compound & space group & theory & theoretical E$_g$ [eV] \\
\hline
Cs$_2$SrV$_4$O$_{12}$ & P4/mmm, #123 & HSE06 & 4.16 \\